First-principles data

Crystal; Theory; Remark; Migration energy of the Au–vacancy pair on Cu sites [eV]
Au diffusion in the fcc Cu matrix, away from grain boundaries; r²SCAN; this method missed its lab check; 0.81